Simulation summary

1. a-SiO2 (normal density, bond-switching model), one HF molecule, at one cell's bottleneck, in a ring of 7 Si and 7 O atoms, centred 2.38 Å from the nearest atom of the undisturbed glass, closest contact H to O 1.57 Å: r2SCAN+rVV10 (remark: the glass is a bond-switching model) hop length d over the migration barrier 2.9 Å, largest shift in position of a glass atom from before to after the hop 0.2 Å, hopping barrier for that one jump from its shallower minimum, using coarser settings 0.17 eV, ETS − E(deeper site) for that single hop at coarser settings 0.19 eV
2. amorphous ZrO2, one triplet O2 molecule, at one cell's bottleneck, in a ring of 5 Zr and 5 O atoms, centred 1.09 Å from the nearest atom of the undisturbed glass, closest contact O to O 2.15 Å: r2SCAN+rVV10 (remark: a learned potential made the glass; bonds of the glass change; the search can miss sites where the gas takes an electron or reacts; for the intact gas, which may also react with the glass; the gas is partly an ion, which semilocal DFT favours; some of the gas's spin passes to the glass; one of the path's saddles is unconfirmed, so the barrier may be too low; a lower path may be missing) hop length d over the migration barrier 2.4 Å, largest shift in position of a glass atom from before to after the hop 1.9 Å, hopping barrier for that one jump from its shallower minimum, using coarser settings 0.68 eV, ETS − E(deeper site) for that single hop at coarser settings 2.28 eV
3. amorphous TiSi2O6, one HCl molecule, at one cell's bottleneck, in a ring of 3 Ti, 4 Si and 7 O atoms, centred 2.14 Å from the nearest atom of the undisturbed glass, closest contact H to O 1.67 Å: r2SCAN+rVV10 (remark: a learned potential made the glass; for the intact gas, which may also react with the glass) hop length d over the migration barrier 5.2 Å, largest shift in position of a glass atom from before to after the hop 0.2 Å, hopping barrier for that one jump from its shallower minimum, using coarser settings 1.14 eV, ETS − E(deeper site) for that single hop at coarser settings 1.54 eV
4. amorphous ZrSiO4, one H2O molecule, at one cell's bottleneck, in a ring of 4 Zr, 2 Si and 6 O atoms, centred 2.03 Å from the nearest atom of the undisturbed glass, closest contact H to O 1.63 Å: r2SCAN+rVV10 (remark: a learned potential made the glass; for the intact gas, which may also react with the glass; a lower path may be missing) hop length d over the migration barrier 2.8 Å, largest shift in position of a glass atom from before to after the hop 1.0 Å, hopping barrier for that one jump from its shallower minimum, using coarser settings 0.28 eV, ETS − E(deeper site) for that single hop at coarser settings 2.23 eV
5. non-crystalline Y2Si2O7, one Ar atom, at one cell's bottleneck, in a ring of 3 Y, 2 Si and 5 O atoms, centred 1.37 Å from the nearest atom of the undisturbed glass, closest contact Ar to O 2.49 Å: r2SCAN+rVV10 (remark: a learned potential made the glass; bonds of the glass change) hop length d over the migration barrier 5.7 Å, largest shift in position of a glass atom from before to after the hop 1.0 Å, hopping barrier for that one jump from its shallower minimum, using coarser settings 0.76 eV, ETS − E(deeper site) for that single hop at coarser settings 2.51 eV
6. amorphous Sc2O3, one triplet O2 molecule, at one cell's bottleneck, in a ring of 4 Sc and 4 O atoms, centred 1.1 Å from the nearest atom of the undisturbed glass, closest contact O to Sc 2.21 Å: r2SCAN+rVV10 (remark: a learned potential made the glass; bonds of the glass change; the search can miss sites where the gas takes an electron or reacts; for the intact gas, which may also react with the glass; the gas is partly an ion, which semilocal DFT favours; some of the gas's spin passes to the glass; one of the path's saddles is unconfirmed, so the barrier may be too low; a lower path may be missing) hop length d over the migration barrier 2.1 Å, largest shift in position of a glass atom from before to after the hop 1.1 Å, hopping barrier for that one jump from its shallower minimum, using coarser settings 0.53 eV, ETS − E(deeper site) for that single hop at coarser settings 0.81 eV
7. non-crystalline MgAl2O4, one triplet O2 molecule, at one cell's bottleneck, in a ring of 4 Al, 1 Mg and 5 O atoms, centred 1.93 Å from the nearest atom of the undisturbed glass, closest contact O to Al 2.22 Å: r2SCAN+rVV10 (remark: a learned potential made the glass; bonds of the glass change; the search can miss sites where the gas takes an electron or reacts; for the intact gas, which may also react with the glass; the gas is partly an ion, which semilocal DFT favours; some of the gas's spin passes to the glass; one of the path's saddles is unconfirmed, so the barrier may be too low; a lower path may be missing) hop length d over the migration barrier 1.9 Å, largest shift in position of a glass atom from before to after the hop 0.6 Å, hopping barrier for that one jump from its shallower minimum, using coarser settings 0.98 eV, ETS − E(deeper site) for that single hop at coarser settings 1.17 eV
8. non-crystalline InGaZnO4, one Ne atom, at one cell's bottleneck, in a ring of 1 Ga, 1 In, 2 Zn and 4 O atoms, centred 1.48 Å from the nearest atom of the undisturbed glass, closest contact Ne to O 2.21 Å: r2SCAN+rVV10 (remark: a learned potential made the glass; bonds of the glass change) hop length d over the migration barrier 3.0 Å, largest shift in position of a glass atom from before to after the hop 0.4 Å, hopping barrier for that one jump from its shallower minimum, using coarser settings 0.70 eV, ETS − E(deeper site) for that single hop at coarser settings 0.94 eV
9. SiOₓ (amorphous, x = 1.75, cell formula Si40O70), one triplet O2 molecule, at one cell's bottleneck, in a ring of 7 Si and 6 O atoms, centred 2.16 Å from the nearest atom of the undisturbed glass, closest contact O to O 2.48 Å: r2SCAN+rVV10 (remark: the glass is a bond-switching model; the search can miss sites where the gas takes an electron or reacts) hop length d over the migration barrier 5.9 Å, largest shift in position of a glass atom from before to after the hop 0.1 Å, hopping barrier for that one jump from its shallower minimum, using coarser settings 1.00 eV, ETS − E(deeper site) for that single hop at coarser settings 1.15 eV
10. non-crystalline Ta3N5, one H2 molecule, at one cell's bottleneck, in a ring of 4 Ta and 4 N atoms, centred 1.98 Å from the nearest atom of the undisturbed glass, closest contact H to N 1.89 Å: r2SCAN+rVV10 (remark: a learned potential made the glass; for the intact gas, which may also react with the glass) hop length d over the migration barrier 2.3 Å, largest shift in position of a glass atom from before to after the hop 0.5 Å, hopping barrier for that one jump from its shallower minimum, using coarser settings 0.51 eV, ETS − E(deeper site) for that single hop at coarser settings 0.91 eV
11. non-crystalline Ga2O3, one Kr atom, at one cell's bottleneck, in a ring of 6 Ga and 6 O atoms, centred 1.69 Å from the nearest atom of the undisturbed glass, closest contact Kr to O 2.55 Å: r2SCAN+rVV10 (remark: a learned potential made the glass; bonds of the glass change) hop length d over the migration barrier 2.4 Å, largest shift in position of a glass atom from before to after the hop 1.7 Å, hopping barrier for that one jump from its shallower minimum, using coarser settings 0.34 eV, ETS − E(deeper site) for that single hop at coarser settings 1.60 eV
12. non-crystalline CaMgSi2O6, one Ar atom, at one cell's bottleneck, in a ring of 1 Ca, 2 Mg, 3 Si and 6 O atoms, centred 1.12 Å from the nearest atom of the undisturbed glass, closest contact Ar to O 2.60 Å: r2SCAN+rVV10 (remark: a learned potential made the glass; bonds of the glass change) hop length d over the migration barrier 4.0 Å, largest shift in position of a glass atom from before to after the hop 1.3 Å, hopping barrier for that one jump from its shallower minimum, using coarser settings 0.45 eV, ETS − E(deeper site) for that single hop at coarser settings 1.37 eV
13. amorphous Nb2O5, one Kr atom, at one cell's bottleneck, in a ring of 5 Nb and 5 O atoms, centred 1.97 Å from the nearest atom of the undisturbed glass, closest contact Kr to O 2.53 Å: r2SCAN+rVV10 (remark: a learned potential made the glass; bonds of the glass change; one of the path's saddles is unconfirmed, so the barrier may be too low) hop length d over the migration barrier 4.2 Å, largest shift in position of a glass atom from before to after the hop 1.4 Å, hopping barrier for that one jump from its shallower minimum, using coarser settings 1.23 eV, ETS − E(deeper site) for that single hop at coarser settings 2.14 eV